First-principles data

1. the gas-phase dissociative ionization e⁻ + BH2 → BH + H⁺ + 2 e⁻: CCSD(T)//ωB97X-D3(BJ) (remark: not checked against measurements) thermochemical onset at 0 K 17.00 eV
2. gas-phase reaction e + GaH → H⁺ + Ga + 2e: B2GP-PLYP-D3(BJ)//ωB97X-D3(BJ) (remark: not checked against measurements) thermochemical onset at 0 K 16.29 eV
3. gas-phase dissociative electron attachment e⁻ + 1-C6H12 → CH2CHCH2CH2⁻ + C2H5, parent molecule: 1-hexene: r2SCAN-D4//ωB97X-D3(BJ) (remark: not checked against measurements) thermochemical onset at 0 K 3.34 eV
4. e + Sb(SH)$_2$ → SH + Sb(SH)+ + 2e (dissociative ionization, gas phase): CCSD(T)//ωB97X-D3(BJ) (remark: not checked against measurements) thermochemical onset at 0 K 10.25 eV
5. gas-phase dissociative electron attachment e⁻ + SiMe2(SMe) → SiMe2⁻ + SMe: PBE0-D3(BJ)//ωB97X-D3(BJ) (remark: not checked against measurements) thermochemical onset at 0 K 2.32 eV
6. the gas-phase dissociative ionization e⁻ + Mo(EtCp)2H → Mo(EtCp)H + EtCp⁺ + 2 e⁻: r2SCAN-D4//ωB97X-D3(BJ) (remark: not checked against measurements; a ground state's spin is unsure) thermochemical onset at 0 K 12.56 eV
7. ion-pair process e⁻ + SnF$_2$(NH$_2$) → [SnF$_2$]⁻ + [NH$_2$]⁺ + e⁻ (gas phase): PBE0-D3(BJ)//ωB97X-D3(BJ) (remark: not checked against measurements) thermochemical onset at 0 K 11.05 eV
8. gas-phase dissociative electron attachment e⁻ + AlH2(OSiMe3) → AlH2⁻ + OSiMe3: PBE0-D3(BJ)//ωB97X-D3(BJ) (remark: not checked against measurements) thermochemical onset at 0 K 4.51 eV
9. gas-phase dissociative ionization e⁻ + MoCl4(OiPr) → MoCl4 + OiPr⁺ (rearranged) + 2 e⁻: r2SCAN-D4//ωB97X-D3(BJ) (remark: not checked against measurements) thermochemical onset at 0 K 8.15 eV
10. gas-phase dissociative electron attachment e⁻ + InMe(dmp) → InMe + dmp⁻, dmp: 3-dimethylaminopropyl: B2GP-PLYP-D3(BJ)//ωB97X-D3(BJ) (remark: not checked against measurements) thermochemical onset at 0 K 1.57 eV
11. electron-attachment-induced cleavage of vapor-phase GaClI into neutral GaCl and the atomic iodine anion: CCSD(T)//ωB97X-D3(BJ) (remark: not checked against measurements) thermochemical onset at 0 K -2.14 eV
12. electron-attachment-induced cleavage of vapor-phase SiH$_2$ClBr into neutral SiH$_2$Cl and the atomic bromine anion: CCSD(T)//ωB97X-D3(BJ) (remark: not checked against measurements) thermochemical onset at 0 K 0.70 eV
13. process SnCl$_2$I$_2$(g) + e⁻ → SnClI$_2$(g) + Cl⁺(g) + 2e⁻: B2GP-PLYP-D3(BJ)//ωB97X-D3(BJ) (remark: not checked against measurements) thermochemical onset at 0 K 16.25 eV
14. gas-phase dissociative ionization e⁻ + GaBr3(NHMe2) → GaBr2(NHMe2)⁺ + Br + 2 e⁻: PBE0-D3(BJ)//ωB97X-D3(BJ) (remark: not checked against measurements) thermochemical onset at 0 K 10.13 eV
15. electron-impact fragmentation of CoClBr gas into the cation CoBr⁺ and the atomic anion Cl⁻: PBE0-D3(BJ)//ωB97X-D3(BJ) (remark: not checked against measurements) thermochemical onset at 0 K 9.12 eV
16. the gas-phase dissociative ionization e⁻ + ZrFCl2 → ZrFCl⁺ + Cl + 2 e⁻: PBE0-D3(BJ)//ωB97X-D3(BJ) (remark: not checked against measurements) thermochemical onset at 0 K 12.51 eV
17. gas-phase ion-pair formation e⁻ + Ti(CF3)(OMe)3 → Ti(CF3)(OMe)2⁺ (rearranged) + OCH3⁻ + e⁻: ωB97M-V//ωB97X-D3(BJ) (remark: not checked against measurements) thermochemical onset at 0 K 8.65 eV
18. electron-attachment-induced cleavage of vapor-phase CF$_3$COOH into neutral CF$_3$CO$_2$ and the atomic hydrogen anion, parent molecule: trifluoroacetic acid: r2SCAN-D4//ωB97X-D3(BJ) (remark: not checked against measurements) thermochemical onset at 0 K 3.72 eV
19. gas-phase dissociative ionization e⁻ + Ti(NMe2)2(OH) → Ti(NMe2)(OH) + NMe2⁺ + 2 e⁻: ωB97M-V//ωB97X-D3(BJ) (remark: not checked against measurements; a ground state's spin is unsure; the ion is taken intact, though it has a lower isomer) thermochemical onset at 0 K 12.33 eV
20. the gas-phase ion-pair formation e⁻ + BCl2(dmae) → BCl(dmae)⁺ + Cl⁻ + e⁻, dmae: 2-dimethylaminoethoxo: B2GP-PLYP-D3(BJ)//ωB97X-D3(BJ) (remark: not checked against measurements) thermochemical onset at 0 K 5.80 eV
21. the gas-phase dissociative ionization e⁻ + Co(O)H → CoH⁺ + O + 2 e⁻: r2SCAN-D4//ωB97X-D3(BJ) (remark: not checked against measurements) thermochemical onset at 0 K 12.61 eV
22. the gas-phase ion-pair formation e⁻ + i-C3F7 → C3F6⁺ + F⁻ + e⁻, parent molecule: heptafluoroisopropyl radical: PBE0-D3(BJ)//ωB97X-D3(BJ) (remark: not checked against measurements) thermochemical onset at 0 K 9.87 eV
23. WOCl$_4$⁻ + C$_2$H$_4$ channel of dissociative attachment to WOCl$_4$(C$_2$H$_4$) in the gas phase: ωB97M-V//ωB97X-D3(BJ) (remark: not checked against measurements) thermochemical onset at 0 K -3.57 eV
24. gas-phase ion-pair dissociation e⁻ + C$_3$F$_6$ → CF$_3$CCF$_2$⁺ (rearranged) + F⁻ + e⁻, parent molecule: hexafluoropropene: PBE0-D3(BJ)//ωB97X-D3(BJ) (remark: not checked against measurements) thermochemical onset at 0 K 9.41 eV
25. the gas-phase dissociative ionization e⁻ + CuO → Cu⁺ + O + 2 e⁻: CCSD(T)//ωB97X-D3(BJ) (remark: not checked against measurements) thermochemical onset at 0 K 10.58 eV
26. gas-phase dissociative electron attachment e⁻ + SiH2=NH → SiH2⁻ + NH, parent molecule: silanimine: ωB97M-V//ωB97X-D3(BJ) (remark: not checked against measurements) thermochemical onset at 0 K 3.59 eV
27. process CoClBr(g) + e⁻ → CoBr(g) + Cl⁺(g) + 2e⁻: PBE0-D3(BJ)//ωB97X-D3(BJ) (remark: not checked against measurements) thermochemical onset at 0 K 17.16 eV
28. the gas-phase ion-pair formation e⁻ + TaHCl4 → TaHCl3⁺ + Cl⁻ + e⁻: ωB97M-V//ωB97X-D3(BJ) (remark: not checked against measurements) thermochemical onset at 0 K 7.73 eV
29. gas-phase ion-pair formation e⁻ + MoCl(NCMe) → MoCl⁻ + MeCN⁺ + e⁻, NCMe: acetonitrile: B2GP-PLYP-D3(BJ)//ωB97X-D3(BJ) (remark: not checked against measurements; a ground state's spin is unsure) thermochemical onset at 0 K 12.44 eV
30. gas-phase dissociative ionization e⁻ + TiEtCl → TiEt⁺ (rearranged) + Cl + 2 e⁻: B2GP-PLYP-D3(BJ)//ωB97X-D3(BJ) (remark: not checked against measurements) thermochemical onset at 0 K 11.00 eV
31. gas-phase ion-pair formation e⁻ + GeCl4(py) → GeCl3(py)⁺ + Cl⁻ + e⁻, py: pyridine: ωB97M-V//ωB97X-D3(BJ) (remark: not checked against measurements) thermochemical onset at 0 K 5.53 eV
32. the gas-phase dissociative electron attachment e⁻ + Ru(CO)4(PMe3) → Ru(CO)4⁻ + PMe3: r2SCAN-D4//ωB97X-D3(BJ) (remark: not checked against measurements) thermochemical onset at 0 K -0.11 eV